Calculated properties

* aluminum nitride (AlN), Fe-for-Al substitution (FeAl): r²SCAN with HSE06 band edges (remark: this method missed its lab check on levels) zero phonon line (hole capture at charge -1) 3.72 eV, relaxation energy (hole capture at charge -1) 0.62 eV, mean phonon energy (hole capture at charge -1) 85 meV, lower bound on the Huang Rhys factor (hole capture at charge -1) 7.3, classical barrier to nonradiative capture (hole capture at charge -1) 3.87 eV, emission width at 300 K (hole capture at charge -1) 0.56 eV
* ferroelectric LiNbO3 [R3c], interstitial Ru: r²SCAN with HSE06 band edges (remark: a lower state may be missing; an unsure finite-size correction; a charge may not be stable; the guest may have taken a host atom's site) zero phonon line (hole capture at charge +3) 2.74 eV, relaxation energy (hole capture at charge +3) 1.00 eV, mean phonon energy (hole capture at charge +3) 61 meV, lower bound on the Huang Rhys factor (hole capture at charge +3) 16.3, classical barrier to nonradiative capture (hole capture at charge +3) 0.76 eV, emission width at 300 K (hole capture at charge +3) 0.64 eV
* HfZrO4 [P-1], Ta on Hf's site, an ordered alloy: HSE06 (remark: this method missed its lab check on levels) zero phonon line (hole capture at charge 0) 4.60 eV, relaxation energy (hole capture at charge 0) 0.86 eV, mean phonon energy (hole capture at charge 0) 81 meV, lower bound on the Huang Rhys factor (hole capture at charge 0) 10.7, classical barrier to nonradiative capture (hole capture at charge 0) 4.04 eV, emission peak if radiative (hole capture at charge 0) 3.73 eV
* CuAu-ordered GaAlAs2 [P-4m2], interstitial W, an ordered alloy: r²SCAN with HSE06 band edges (remark: a lower state may be missing) zero phonon line (electron capture at charge +1) 0.93 eV, relaxation energy (electron capture at charge +1) 0.13 eV, mean phonon energy (electron capture at charge +1) 32 meV, lower bound on the Huang Rhys factor (electron capture at charge +1) 3.9, classical barrier to nonradiative capture (electron capture at charge +1) 1.26 eV, emission width at 300 K (electron capture at charge +1) 0.20 eV
* C [Fd-3m, #227], Mn interstitial (Mnᵢ): DD-RSH-CAM (remark: a lower state may be missing; this method missed its lab check on levels) zero phonon line (hole capture at charge -1) 3.47 eV, relaxation energy (hole capture at charge -1) 0.27 eV, mean phonon energy (hole capture at charge -1) 87 meV, lower bound on the Huang Rhys factor (hole capture at charge -1) 3.1, classical barrier to nonradiative capture (hole capture at charge -1) 9.48 eV, emission peak if radiative (hole capture at charge -1) 3.20 eV
* zinc-blende CdS [F-43m, #216], W-for-Cd substitution (WCd): HSE06 zero phonon line (hole capture at charge +1) 1.79 eV, relaxation energy (hole capture at charge +1) 0.50 eV, mean phonon energy (hole capture at charge +1) 35 meV, lower bound on the Huang Rhys factor (hole capture at charge +1) 14.5, classical barrier to nonradiative capture (hole capture at charge +1) 0.83 eV, emission peak if radiative (hole capture at charge +1) 1.29 eV
* ScAl7N8 [Cm], interstitial Si, an ordered alloy: DD-RSH-CAM (remark: a lower state may be missing; the guest may have taken a host atom's site; a charge may not be stable; this method missed its lab check on levels) zero phonon line (hole capture at charge +3) 3.01 eV, relaxation energy (hole capture at charge +3) 0.86 eV, mean phonon energy (hole capture at charge +3) 80 meV, lower bound on the Huang Rhys factor (hole capture at charge +3) 10.8, classical barrier to nonradiative capture (hole capture at charge +3) 1.33 eV, emission peak if radiative (hole capture at charge +3) 2.14 eV
* 3C-SiC, Na-for-C substitution (NaC): r²SCAN with HSE06 band edges (remark: an unsure finite-size correction) zero phonon line (electron capture at charge +3) 1.16 eV, relaxation energy (electron capture at charge +3) 0.59 eV, mean phonon energy (electron capture at charge +3) 35 meV, lower bound on the Huang Rhys factor (electron capture at charge +3) 17.0, classical barrier to nonradiative capture (electron capture at charge +3) 0.14 eV, emission width at 300 K (electron capture at charge +3) 0.44 eV
* zirconium oxide (ZrO₂) [Pca2₁, #29], F-for-O substitution (FO), Wyckoff 4a site, coordinated by 3 Zr and 1 O, mean neighbour distance 2.23 Å: DD-RSH-CAM (remark: this method missed its lab check on levels) zero phonon line (hole capture at charge 0) 5.80 eV, relaxation energy (hole capture at charge 0) 1.08 eV, mean phonon energy (hole capture at charge 0) 66 meV, lower bound on the Huang Rhys factor (hole capture at charge 0) 16.2, classical barrier to nonradiative capture (hole capture at charge 0) 5.19 eV, emission peak if radiative (hole capture at charge 0) 4.73 eV
* cubic In₂O₃, Sr-for-In substitution (SrIn), Wyckoff 8a site, 6-fold coordinated by O, mean neighbour distance 2.18 Å: r²SCAN with HSE06 band edges + a polaron self-interaction correction (remark: this method missed its lab check on levels) zero phonon line (electron capture at charge 0) 1.69 eV, relaxation energy (electron capture at charge 0) 0.88 eV, mean phonon energy (electron capture at charge 0) 49 meV, lower bound on the Huang Rhys factor (electron capture at charge 0) 18.0, classical barrier to nonradiative capture (electron capture at charge 0) 0.19 eV, emission width at 300 K (electron capture at charge 0) 0.57 eV
* h-BN, Li-for-B substitution (LiB): HSE06 zero phonon line (electron capture at charge 0) 3.03 eV, relaxation energy (electron capture at charge 0) 0.58 eV, mean phonon energy (electron capture at charge 0) 114 meV, lower bound on the Huang Rhys factor (electron capture at charge 0) 5.1, classical barrier to nonradiative capture (electron capture at charge 0) 2.56 eV, emission peak if radiative (electron capture at charge 0) 2.44 eV
* β-Si₃N₄, Au interstitial (Auᵢ): DD-RSH-CAM (remark: a lower state may be missing; a charge may not be stable; this method missed its lab check on levels) zero phonon line (hole capture at charge 0) 4.15 eV, relaxation energy (hole capture at charge 0) 0.85 eV, mean phonon energy (hole capture at charge 0) 75 meV, lower bound on the Huang Rhys factor (hole capture at charge 0) 11.3, classical barrier to nonradiative capture (hole capture at charge 0) 3.21 eV, emission peak if radiative (hole capture at charge 0) 3.30 eV